We ran PBEsol+D3(BJ) on monoclinic ordered Si₀.₅Ge₀.₅S₂ (No. 4) (remark: doubtful: it includes the strain energy of another functional's geometry) and found that its energy relative to the composition-weighted average of SiS₂ and GeS₂ in their P21/c forms is 0.258 meV/atom.